First-principles data

With HSE06, we obtain for SrRuTeO6 [#149] (at 5 GPa) (remark: without LO-TO splitting) a highest zone-center phonon frequency of 717 cm⁻¹.
With r2SCAN, we obtain for SrCdOTe [P63mc] (on the lattice of SrZnOTe) (remark: without LO-TO splitting) a highest zone-center phonon frequency of 549 cm⁻¹.